Calculated properties

the reaction Si2H6* → SiH3SiH2* + H* on Si-terminated CoSi2(111) precovered with 1.8 PF3 per nm², 1.12 nm² cell by r2SCAN+rVV10//rev-vdW-DF2 (remark: the same calculation in rev-vdW-DF2 missed its lab check on clean surfaces' barriers; the barrier may be far too high, as the top wasn't joined to the reactant; no saddle, as the path falls straight to the products) → ΔE_max of the proposed path vs. adsorbed reactant 0.16 eV
SiHCl3 adsorbed on Si-terminated NbSi2(10-12) precovered with 16.9 Nb per nm², periodic surface cell of 1.53 square nanometres by optB88-vdW//rev-vdW-DF2 (remark: the same calculation in rev-vdW-DF2 missed its lab check on clean surfaces; the surface itself rearranges; the layer rearranges into a lower form than its reference; an adsorbed state may be short-lived; it may split as it lands; the layer is metastable) → chemisorption or physisorption energy (negative if bound) -1.00 eV
the reaction SiHF2* → SiHF* + F* on Si-terminated HfSi(210) (axes b < c < a) by rev-vdW-DF2 (remark: not checked against measurements) → reaction energy E_rxn, non-interacting separate adsorbates -0.24 eV
(110) surface of silicon with one H atop every top-layer Si atom, etch step (*Si)(*SiH)2SiI + I(g) → (*SiH)2SiI2 + *Si• (I• breaking the Si-Si back bond), in-plane supercell area: 1.25 nm2 by transition-state theory on RPBE//r2SCAN+rVV10 (remark: r2SCAN+rVV10 missed its lab check on barriers; semilocal DFT tends to lower or remove radicals' barriers; without the halogen atom's spin-orbit coupling) → log10(rate/s⁻¹) per free site, from the gas at 1 Torr and 25 °C -6.7, log10(rate/s⁻¹) per free site, from the gas at 1 Torr and 250 °C -1.9, log10(rate/s⁻¹) per free site, from the gas at 1 Torr and 600 °C 0.6
amorphous In-Ga oxide (In:Ga = 2:1), O atom (bonded to 2 In and 1 Ga at 1.85 to 2.11 Å), defect-free, quenched sample 4 by LAK on r2SCAN geometries (remark: such values missed their lab check; a learned potential made the glass) → ¹⁷O quadrupole coupling constant (C_Q) 3.91 MHz
cobalt metal (Fm-3m, #225), H adatom on the (111) surface, H in a mid-terrace hcp site on unreconstructed vicinal (332), coordinated to 3 terrace Co, close-packed B-type steps (triangular microfacet), terrace width 11.3 Å, one H per 7.3 Å of step by GGA-PBEsol (remark: converged only to about 0.04 eV) → work-function shift Δφ with respect to the clean surface 0.00 eV
H abstraction from adsorbed BH2OC(CH3)(CHC(CH3)(O)), giving BHOC(CH3)(CHC(CH3)(O))* + H*, on Ru(10-11) by RPBE//rev-vdW-DF2 (remark: a lower, chelated state may have been missed; further bonds break past the saddle; the top lies below the separated reactants or products) → activation barrier relative to the adsorbed reactant -0.02 eV
rutile germanium oxide, As-As pair (As_Ge–As_Ge), charge +1, spin 1/2, about C2v symmetry, nucleus: As with 6 O at 1.88 to 2.01 Å, part of the defect and with the most spin by r2SCAN on HSE06 geometries (remark: this charge is never the stable one) → ⁷⁵As nuclear quadrupole coupling constant -26.9 MHz, Voronoi spin population of the atom 0.267 electrons